cubic Sn2K2O3 / HSE06 with spin-orbit coupling / Eg,dir − Eg (HSE06+SOC): 0.02 eV / Eg(HSE06) − Eg(HSE06+SOC): 0.11 eV